Simulation summary

gas-phase silyl group transfer between Zn(C<sub>2</sub>H<sub>5</sub>)<sub>2</sub> and SiHCl<sub>3</sub> producing Zn(SiCl<sub>3</sub>)(C<sub>2</sub>H<sub>5</sub>) and C<sub>2</sub>H<sub>6</sub>
functional: ωB97X-D3(BJ)
first reactant's reacting Zn–C bond length: 1.96 Å
MBO of the reacting Zn–C bond in reactant 1: 0.97
Hirshfeld charge of Zn in the first reactant: 0.48 e
d(H–Si) of the reacting bond in the second reactant: 1.47 Å
MBO of the reacting H–Si bond in reactant 2: 0.94

gas-phase ligand exchange between Zn(CH<sub>3</sub>)<sub>2</sub> and AlH<sub>3</sub> to form ZnH(CH<sub>3</sub>) and AlH<sub>2</sub>(CH<sub>3</sub>)
functional: ωB97X-D3(BJ)
first reactant's reacting Zn–C bond length: 1.94 Å
MBO of the reacting Zn–C bond in reactant 1: 1.01
Hirshfeld charge of Zn in the first reactant: 0.48 e
d(Al–H) of the reacting bond in the second reactant: 1.59 Å
MBO of the reacting Al–H bond in reactant 2: 0.95
Hirshfeld charge on Al in the second reactant: 0.49 e

gaseous [ZnMeF]2
functional: PBE0-D3(BJ)
Zn-C bond length (central atom to ligand): 1.920 Å
Zn-F bond length (central atom to ligand): 1.942 Å
IAO atomic charge at the Zn center: 1.34 e
Bader partial charge on the Zn centre: 1.10 e
spacing between the two central atoms: 2.974 Å

gaseous [ZnMe(SMe)]2
functional: PBE0-D3(BJ)
Zn-C bond length (central atom to ligand): 1.944 Å
Zn-S bond length (central atom to ligand): 2.349 Å
IAO atomic charge at the Zn center: 1.22 e
Bader partial charge on the Zn centre: 0.87 e
spacing between the two central atoms: 3.007 Å

gaseous ZnMe2(OMe2), name: (dimethyl ether)dimethylzinc
functional: ωB97X-D3(BJ)
zinc–carbon distance (centre to ligand): 1.963 Å
Zn–O distance: 2.349 Å
C-Zn-C bond angle: 164 degrees
C–Zn–O angle: 98 degrees

gaseous ZnEt2(py), py: pyridine
functional: PBE0-D3(BJ)
Zn-C bond length (central atom to ligand): 1.967 Å
Zn-N bond length (central atom to ligand): 2.331 Å
IAO atomic charge at the Zn center: 1.21 e
Bader partial charge on the Zn centre: 0.86 e

gaseous ZnMe(Me-amd)⁺, doublet, cation of: (N,N'-dimethylacetamidinato)(methyl)zinc
functional: ωB97X-D3(BJ)
zinc–carbon distance (centre to ligand): 1.929 Å
distance from the Zn centre to the nearest ligand N atom: 2.124 Å
largest Zn–N separation between centre and ligand: 2.131 Å
smallest ∠(C–Zn–N): 149 degrees
max. bond angle C-Zn-N: 150 degrees
N-Zn-N bond angle: 61 degrees

gaseous ZnEt2(thf), name: diethyl(tetrahydrofuran)zinc
functional: ωB97X-D3(BJ)
zinc–carbon distance (centre to ligand): 1.972 Å
Zn–O distance: 2.338 Å
C-Zn-C bond angle: 164 degrees
smallest ∠(C–Zn–O): 97 degrees
max. bond angle C-Zn-O: 99 degrees

gaseous ZnMe
functional: PBE0-D3(BJ)
Zn-C bond length (central atom to ligand): 2.005 Å
IAO atomic charge at the Zn center: 0.57 e
Bader partial charge on the Zn centre: 0.32 e

gaseous ZnEt(OMe)⁻, doublet, anion of: ethyl(methoxo)zinc
functional: ωB97X-D3(BJ)
remark: the ion is at best metastable
zinc–carbon distance (centre to ligand): 2.036 Å
Zn–O distance: 1.902 Å
C–Zn–O angle: 120 degrees

gaseous ZnEt(NH2), name: amido(ethyl)zinc
functional: ωB97X-D3(BJ)
zinc–carbon distance (centre to ligand): 1.938 Å
Zn–N distance: 1.820 Å
C–Zn–N angle: 177 degrees

gaseous ZnMe(OH), name: hydroxo(methyl)zinc
functional: ωB97X-D3(BJ)
Zn–C distance: 1.922 Å
Zn–O distance: 1.782 Å
C–Zn–O angle: 176 degrees

gaseous ZnEtBr, name: bromo(ethyl)zinc
functional: ωB97X-D3(BJ)
zinc–carbon distance (centre to ligand): 1.940 Å
Zn–Br distance: 2.244 Å
Br–Zn–C angle: 180 degrees

gaseous ZnMe(SMe)⁺, doublet, cation of: (methanethiolato)(methyl)zinc
functional: ωB97X-D3(BJ)
zinc–carbon distance (centre to ligand): 1.917 Å
Zn–S distance: 2.324 Å
C–Zn–S angle: 179 degrees

gaseous ZnMe(Me-amd), Me-amd: N,N'-dimethylacetamidinato
functional: PBE0-D3(BJ)
Zn-C bond length (central atom to ligand): 1.934 Å
shortest Zn-N bond in the coordination sphere of the central atom: 2.023 Å
longest Zn–N distance from central atom to ligand: 2.033 Å
IAO atomic charge at the Zn center: 1.29 e
Bader partial charge on the Zn centre: 1.00 e

gas-phase ligand exchange between ZnCl<sub>2</sub> and Al(C<sub>2</sub>H<sub>5</sub>)<sub>3</sub> to form Zn(C<sub>2</sub>H<sub>5</sub>)Cl and Al(C<sub>2</sub>H<sub>5</sub>)<sub>2</sub>Cl
functional: ωB97X-D3(BJ)
new Zn–C bond length in the first product: 1.94 Å
BO_Mayer(Zn–C) of the new bond in product 1: 1.04
partial atomic charge (Hirshfeld) on Zn in product 1: 0.50 e
distance between the newly bonded Al and Cl atoms in the second product: 2.11 Å
Mayer bond order of the new Al-Cl bond in the second product: 1.14
q(Al) (Hirshfeld, second product): 0.56 e

gaseous ZnEtBr⁺, doublet, cation of: bromo(ethyl)zinc
functional: ωB97X-D3(BJ)
zinc–carbon distance (centre to ligand): 2.142 Å
Zn–Br distance: 2.189 Å
Br–Zn–C angle: 178 degrees

gaseous ZnEtCl⁺, doublet, cation of: chloro(ethyl)zinc
functional: ωB97X-D3(BJ)
zinc–carbon distance (centre to ligand): 2.133 Å
Zn–Cl distance: 2.056 Å
C–Zn–Cl angle: 178 degrees